Calculated properties

Pb3 S2 Se1 [Immm]
functional: r2SCAN
computed band-gap energy: 0.66 eV

Ca1 Co1 Si1 (1 0 0) [P4/nmm], 5.8 Å film
functional: HSE06
computed band-gap energy: 0.00 eV

CePd2In [P63/mmc], (10-10) surface, 4.0 Å film
functional: HSE12s
computed band-gap energy: 0.00 eV
measured: bulk CePd2In (P63/mmc): band gap = 0 eV (a metal, no gap)

CaPS3 [R-3], sheet, 1 layer
functional: HSE06+D3
computed band-gap energy: 4.01 eV

Ba1 Nb2 O8 Pb2 [R3m]
functional: mBJ
computed band-gap energy: 4.61 eV

Al1 O3 Sn1 (10-11) [P-31m], 10.8 Å film
functional: PBEsol
computed band-gap energy: 1.23 eV

In1 Se2 V1 (11-20) [P-6m2], 4.9 Å film
functional: HSE06
remark: doubtful
computed band-gap energy: 0.25 eV

Ga3 Ni4 Sc4 Si1 [P2/m]
functional: PBEsol
computed band-gap energy: 0.00 eV